Calculations on tin-alloyed rutile TiO₂ containing 3 Sn in place of Ti per 8 formula units (one quasi-random cell, stress-free, space group Imm2, the ideal rutile cell's axes a ≤ b, single domain at 0 K and fixed strain) with r²SCAN+rVV10 with its own Born charges and ε∞ (remark: this method missed its lab check; functionals give different space groups; the cell is polar, so this may be a frozen ferroelectric's response; undoped rutile TiO2 comes out much too soft) yield a static permittivity along a of 46.7, a static permittivity along b of 46.7 and a static permittivity along c of 40.3.

Calculations on the dissociation of adsorbed N(CH₃)₂ into adsorbed CH₃NCH₂ and H on Mo/N-terminated β-Mo₂N(001) with harmonic transition-state theory on RPBE//rev-vdW-DF2 yield a log10 of the forward rate constant in s⁻¹ (200 °C) of 6.7, a log10 of the forward rate constant in s⁻¹ (300 °C) of 7.7, a log10 of the forward rate constant in s⁻¹ (400 °C) of 8.4 and a log10 of the backward rate constant in s⁻¹ (300 °C, per site at unit coverages) of 2.9.

With PBEsol on r²SCAN+rVV10 geometries, we obtain for a free-standing (011) slab of monoclinic (P21/c) HfO₂ with 8 cation layers (3 NH₃ adsorbed on each surface per 37 Å² cell) (remark: not checked against measurements; sensitive to the arrangement of H) a magnitude of the difference between its faces' vacuum levels of 0.14 eV.

Calculations on GeCl4 adsorbed on Si(100)-(2×1), with one H on each dimer atom (1.18 nm² cell) with transition-state theory on optB88-vdW//r²SCAN+rVV10 (remark: not checked against measurements) yield a log10 of the rate constant of molecular desorption in s⁻¹ (150 °C) of 11.7, a log10 of the rate constant of molecular desorption in s⁻¹ (250 °C) of 12.5 and a log10 of the rate constant of molecular desorption in s⁻¹ (350 °C) of 13.0.